First-principles data

crystal; space group; system; method; remark; result
Cu2Ga2SeS3; No. 5; -; Boltzmann equation in r2SCAN; -; "relative coherence contribution to the lattice thermal conductivity at 300 K (BTE, r2SCAN) 1.00 %; κph anisotropy ratio (max/min, 300 K, r2SCAN-BTE) 1.16; smallest principal value of the lattice thermal conductivity tensor at 300 K from the Boltzmann transport equation with r²SCAN 8.37 W m-1 K-1; mean fractional phonon linewidth at T = 300 K from r²SCAN Boltzmann transport calculations 2.50 %; r²SCAN-calculated mean κph at 300 K 9.08 W m-1 K-1"
Pr2SiO4(CN2); No. 2; -; r2SCANh; -; mean atomic volume 14 A^3/atom
gold silicide Au4Si; No. 121; -; r²SCAN; -; magnetic moment 0.0 μB/atom
Hf3TiIn2C2; P3m1; -; phonons alone in PBEsol, at 300 K, with spin-orbit coupling; -; "resistivity due to phonon scattering at 300 K, calculated with spin-orbit interaction 12.57 μΩ-cm; electron MFP at 300 K, SOC included 16.5 nm"
Mg2Ga2Te2Se3; No. 164; -; an optimally tuned hybrid (PBE-based); -; "tuned short-range Fock exchange fraction α 35.5 %; Wannier function spread (tuning orbital) 3.24 Å²"
γ-Ca2GeO4; -; -; r²SCAN; -; r2SCAN phonon thermal conductivity κph in the direction of best heat conduction at 300 K 8.07 W m-1 K-1
zinc rhodium oxide ZnRh2O4; No. 227; -; r²SCAN; -; "density ρ 7.19 g/cc; formation energy with respect to competing phases -38 meV per atom; E_coh 4.51 eV per atom"
Cu2ZnSnS4; I-4; -; HSE06; -; computed Eg 1.3 eV
barium strontium titanium oxide BaSr3Ti4O12; No. 107; -; HSE06; -; formation energy -3.3 eV per atom
Ba(IO3)2; C2/c; -; r2SCANh; -; mean atomic volume 19 A^3/atom
Nb-Ga compound Nb5Ga3; No. 140; (001) facet; PBEsol; -; surface energy 2.3 J/m²
EuIr4In2Ge4; I-42m; -; Boltzmann equation in r2SCAN; without scattering by electrons or spins; "κph anisotropy ratio (max/min, 300 K, r2SCAN-BTE) 1.04; smallest principal value of the lattice thermal conductivity tensor at 300 K from the Boltzmann transport equation with r²SCAN 3.47 W m-1 K-1; r²SCAN-calculated mean κph at 300 K 3.51 W m-1 K-1"
magnesium palladium arsenide MgPd3As; No. 12; -; r2SCAN+rVV10; -; magnetic moment 0.0 μB/atom
Li2Er2B2TeO10; P21/c; (100) surface; r²SCAN; 4f levels left out; IP 6.5 eV
BaSeF; No. 12; -; r²SCAN; -; "shear modulus μ 22 GPa; modulus of elasticity in tension 56 GPa"
P8Te3 (01-18) surface; No. 166; -; r2SCAN+D4; -; work function φ 4.7 eV
Mo3Se3I; No. 148; -; r2SCAN+rVV10; -; "density ρ 6.84 g/cc; formation energy with respect to competing phases -2 meV per atom; E_coh 4.52 eV per atom; density of states at the Fermi level 0.68 per eV per atom"
sodium tin sulfide Na3Sn4S8; No. 12; -; r2SCAN+rVV10; -; "current spin polarization (I_maj − I_min)/(I_maj + I_min) 0.00 %; root-mean-square band velocity at EF 3.29 10⁵ m/s; minimum directional plasma frequency 1.42 eV; bulk resistivity times mean free path, ρ0λ 26.9 10⁻¹⁶ Ω m²; minimum ρλ over the transport axes 18.4 10⁻¹⁶ Ω m²; ρλ along the worst axis 80.6 10⁻¹⁶ Ω m²"
chalcopyrite MgSnAs2; I-42d; -; DD-RSH-CAM with spin-orbit coupling; -; computed DD-RSH-CAM Eg(min. direct) − Eg(fundamental) 0.00 eV
iron cobalt silicide Fe6CoSi; No. 123; (312) facet; r²SCAN; -; work function φ 4.1 eV
tantalum carbide Ta4C3; No. 160; -; the Boltzmann equation for a metal (on r2SCAN's electron-phonon coupling, with PBEsol's spin-orbit correction); -; "conduction-electron mean free path at 300 K calculated with r2SCAN plus any correction for spin-orbit interaction 8.1 nm; ρph(300 K) from r2SCAN with any SOC correction 64.16 μΩ-cm; electrical resistivity of a square nanowire 8 nm wide at 300 K (r2SCAN, with any SOC correction) 104.4 μΩ-cm; r2SCAN Drude scattering time τ of electrons at 300 K, including any SOC correction 22.6 fs; electrical resistivity anisotropy ratio (max/min) 1.43; smallest principal value of the phonon-limited resistivity tensor at 300 K 57.68 μΩ-cm"
lithium rhodium telluride LiRhTe2; No. 164; -; r2SCAN+rVV10; -; magnetic moment 0.0 μB/atom
PtAl5; Cmmm; -; r²SCAN; -; magnetic moment 0.0 μB/atom
Hf2Ta2C3; C2/m; compare: mixture; LDA against the same mixture relaxed again; -; LDA decomposition energy (compound minus competing-phase mixture) 10 meV per atom
Heusler Ni2CuSn; -; -; r²SCAN; -; formation energy -0.1 eV per atom
BaCa2MgSi2O8; No. 147; -; HSE06; -; "computed smallest direct gap 7.06 eV; computed band gap in the presence of spin-orbit coupling 6.93 eV"
cubic antiperovskite Ca3PN; -; -; strained cells' levels (r2SCAN, without spin-orbit coupling); -; deformation potential constant for holes 2.6 eV
Zr3GeO8; No. 121; start: r²SCAN; GW (G0W0@r2SCAN); -; computed Eg 6.2 eV
Hf2Al3C4; P63/mmc; -; r²SCAN; -; "density ρ 7.65 g/cc; formation energy with respect to competing phases 0 meV per atom; E_coh 6.61 eV per atom; density of states at the Fermi level 0.09 per eV per atom"
Mg-In-Sn compound Mg2InSn3; No. 65; -; r²SCAN; -; "current spin polarization (I_maj − I_min)/(I_maj + I_min) 0.00 %; minimum directional plasma frequency 6.73 eV; maximum plasma frequency over all directions 7.79 eV; bulk resistivity times mean free path, ρ0λ 10.6 10⁻¹⁶ Ω m²; minimum ρλ over the transport axes 9.6 10⁻¹⁶ Ω m²; ρλ along the worst axis 12.0 10⁻¹⁶ Ω m²"
Ba2TeCl2; P-3m1; -; r2SCAN+rVV10; -; magnetic moment 0.0 μB/atom
Ti3GeO8; No. 38; -; r²SCAN; -; "maximum longitudinal piezoelectric stress coefficient 6.48 C/m2; highest longitudinal piezoelectric charge constant 16.4 pC/N; maximum longitudinal piezoelectric voltage coefficient 23.8 mV m/N; max. piezoelectric shear coefficient d_shear 18.9 pC/N; hydrostatic piezoelectric coefficient dh 12.6 pC/N; max. k_t² 16.9 %"